Calculated properties

Mn2FeB2 (Cmmm) | DFT (r2SCAN) | maximum atomic magnetic moment μ_max: 2.57 μ_B | saturation magnetization: 1.72 T | Fermi-level spin polarization magnitude: 5 % | energy change from FM to the most stable non-FM ordering: 31 meV per magnetic atom
AlCdInSe4 (I-4) | AFQMC on the volume (with the RPA's size correction) | AFQMC bulk modulus: 35.6 GPa | AFQMC atomic volume: 27.09 Å³/atom | AFQMC volume correction: -3.3 %
YV2Ga4 (I4/mmm) | PBEsol+DMFT at 600 K with a fixed double counting, paramagnetic | paramagnetic DMFT band gap: 0.0 eV | correlation-induced mass enhancement calculated with DMFT: 1.41 | γ_DMFT per f.u.: 13.5 mJ/(mol K²) | largest equal-time local moment along one axis in DMFT: 1.98 μ_B | largest persistent on-site moment along one axis in the paramagnetic DMFT solution: 0.45 μ_B
β-CoGa | DFT (r2SCAN) (remark: not an altermagnet) | degree of spin polarisation of a current flowing in the best direction: 0.00 % | maximal altermagnetic spin-splitting energy: 0.00 eV | average altermagnetic spin splitting: 0.000 eV